{"formula": "CdZn4Te4S", "sg": "Imm2", "case": "V on Zn's site, site 4d at 0 0.41 0.05", "xc": "r²SCAN+rVV10 with HSE06 band edges", "remark": "further charges may be stable", "zero-phonon line energy E_ZPL for capture of an electron by the defect with charge +1 [eV]": 1.15, "E_rel (e⁻ capture at q = +1) [eV]": 0.25, "average phonon energy ⟨ħω⟩ for electron trapping at a defect of charge +1 [meV]": 24, "lower-bound estimate of the Huang–Rhys parameter S for electron trapping in charge state +1": 10.5, "classical electron capture barrier ΔE_b (initial charge +1) [eV]": 0.83, "peak emission energy E_em for electron capture at charge +1 (if radiative) [eV]": 0.90}
{"formula": "ternary skutterudite Ge₃Ir₂S₃", "sg": "R-3", "case": "F substituting for S, site 18f at 0.03 0.19 0.83", "xc": "r²SCAN with HSE06 band edges", "remark": "further charges may be stable", "ZPL (h⁺ capture at q = -1) [eV]": 0.82, "lattice relaxation energy for hole capture by the -1 charge state [eV]": 0.42, "average phonon energy for hole capture in charge state -1 [meV]": 17, "lower-bound estimate of the Huang–Rhys parameter S for hole trapping in charge state -1": 24.5, "classical activation energy for non-radiative capture of a hole by the defect with charge -1 [eV]": 0.09, "PL band maximum ħω_max for radiative capture of a VBM hole in charge state -1 [eV]": 0.40}
{"formula": "Mg₄Te₃S", "sg": "Pmn2₁", "case": "Tb substituting for Mg, site 4b at 0.23 0.68 0.0", "xc": "r²SCAN+rVV10 with HSE06 band edges", "remark": "further charges may be stable", "ZPL (h⁺ capture at q = 0) [eV]": 2.62, "lattice relaxation energy for hole capture by the 0 charge state [eV]": 0.28, "average phonon energy for hole capture in charge state 0 [meV]": 27, "lower-bound estimate of the Huang–Rhys parameter S for hole trapping in charge state 0": 10.5, "classical activation energy for non-radiative capture of a hole by the defect with charge 0 [eV]": 4.87, "PL band maximum ħω_max for radiative capture of a VBM hole in charge state 0 [eV]": 2.34}
{"formula": "Ag₂InGaTe₄", "sg": "I-4", "case": "F substituting for Te", "xc": "r²SCAN+rVV10 with HSE06 band edges", "ZPL (h⁺ capture at q = 0) [eV]": 0.75, "lattice relaxation energy for hole capture by the 0 charge state [eV]": 0.52, "average phonon energy for hole capture in charge state 0 [meV]": 14, "lower-bound estimate of the Huang–Rhys parameter S for hole trapping in charge state 0": 36.3, "classical activation energy for non-radiative capture of a hole by the defect with charge 0 [eV]": 0.02}